Simulation summary

* InGaZnO4 (amorphous, low density, 4.75 g/cm³), O atom (neighbours Zn at 2.05 Å (which has 5 O), In at 2.18 Å (5 O), In at 2.21 Å (6 O), In at 2.31 Å (6 O)), quenched configuration 1, free of defects, after an energy-lowering rearrangement, broadening width 1 eV, measured ZnO peak used as the energy calibration standard: LAK with a full core hole on r2SCAN geometries (remark: such values missed their lab check; a learned potential made the glass) O K-edge onset energy (σ = 0.25 Mb) 531.31 eV, centroid energy of the O K-edge absorption spectrum between 528 and 548 eV 538.13 eV, O K-edge XANES peak energy (peak 1 of 2) 533.3 eV, position of the 2nd of 2 oxygen K-edge absorption peaks 538.9 eV